{"compound": "ScTiAg4", "space_group": "P4/mmm", "method": "LDA", "remark": "doubtful: it includes the strain energy of another functional's geometry", "ΔE_f [eV/atom]": -0.19}
{"compound": "ordered CdSnAs0.5P1.5", "space_group": "Fmm2", "method": "r2SCAN", "ΔE_f [eV/atom]": -0.15}
{"compound": "TlSe-type InKS2", "space_group": "I4/mcm", "method": "PET-OMAD-S (machine-learned potential)", "ΔE_f [eV/atom]": -0.94}
{"compound": "ordered SnS0.5Se1.5", "space_group": "P2/m", "method": "LDA", "remark": "doubtful: it includes the strain energy of another functional's geometry", "ΔE_f [eV/atom]": -0.37}
{"compound": "palladium nickel phosphide (PdNi2P)", "space_group": "Cmcm", "method": "MACE-MPA-0 (machine-learned potential)", "ΔE_f [eV/atom]": -0.49}
{"compound": "vanadium ruthenium telluride (VRu3Te6)", "space_group": "R-3", "method": "PBEsol", "ΔE_f [eV/atom]": -0.24}
{"compound": "Cr4Ga intermetallic", "space_group": "I4/m", "method": "r2SCAN", "remark": "doubtful: a missing or small moment may come from starting with too little spin, or none", "ΔE_f [eV/atom]": 0.19}
{"compound": "ordered MnCoSi0.5Ge0.5", "space_group": "Pmn2_1", "method": "GAM", "remark": "doubtful: it includes the strain energy of another functional's geometry", "ΔE_f [eV/atom]": -0.44}
{"compound": "ordered Sc0.375In0.25Al0.375N", "space_group": "P3m1", "method": "optB88-vdW", "remark": "doubtful: it includes the strain energy of another functional's geometry", "ΔE_f [eV/atom]": -1.30}
{"compound": "ordered CdSnSe1.25S0.25Te0.5", "space_group": "I4mm", "method": "PBEsol", "ΔE_f [eV/atom]": -0.39}
{"compound": "CdSn4Se5", "space_group": "I4/mmm", "method": "PET-OMat-S (machine-learned potential)", "ΔE_f [eV/atom]": -0.44}
{"compound": "TaCoRu intermetallic", "space_group": "Imma", "method": "r2SCAN", "remark": "doubtful: it includes the strain energy of another functional's geometry", "ΔE_f [eV/atom]": -0.06}
{"compound": "Sn2Se3 (tin sesquiselenide)", "space_group": "R-3m", "method": "r2SCAN+D3(BJ)", "ΔE_f [eV/atom]": -0.43}
{"compound": "Ti2Pt12ZnGa intermetallic", "space_group": "I4/mmm", "method": "MS-B86bl", "remark": "doubtful: it includes the strain energy of another functional's geometry", "ΔE_f [eV/atom]": -0.73}
{"compound": "Sc5Ir4In intermetallic", "space_group": "P4/mmm", "method": "HSE06", "remark": "doubtful: it includes the strain energy of another functional's geometry", "ΔE_f [eV/atom]": -1.11}
{"compound": "PtHfS3Se", "space_group": "Pm", "system": "2D sheet, 1L", "method": "MS-PBEl", "remark": "doubtful: it includes the strain energy of another functional's geometry", "ΔE_f [eV/atom]": -0.88}
{"compound": "NbCu2 intermetallic", "space_group": "P6/mmm", "method": "r2SCAN+SOC", "ΔE_f [eV/atom]": -0.02}
{"compound": "Y12SiGeTe6Se4", "space_group": "C2/m", "method": "PET-MAD-S 1.6 (machine-learned potential)", "ΔE_f [eV/atom]": -1.70}
{"compound": "Pt2ZrSe5Te", "space_group": "Cm", "method": "rVV10", "ΔE_f [eV/atom]": -0.56}
{"compound": "strontium ruthenium germanide (SrRu2Ge2)", "space_group": "I4/mmm", "method": "PBEsol", "ΔE_f [eV/atom]": -0.49}
{"compound": "USSe", "space_group": "Pnma", "method": "HSE06", "remark": "doubtful: it includes the strain energy of another functional's geometry", "ΔE_f [eV/atom]": -1.86}
{"compound": "ordered SnSi0.5Ge2.5C", "space_group": "Cm", "method": "r2SCAN", "ΔE_f [eV/atom]": 0.48}
{"compound": "InGaAl4SbAs5", "space_group": "Cm", "method": "r2SCAN", "ΔE_f [eV/atom]": -0.47}
{"compound": "HfZr2S2Te2Se2", "space_group": "Cm", "method": "rVV10", "ΔE_f [eV/atom]": -1.26}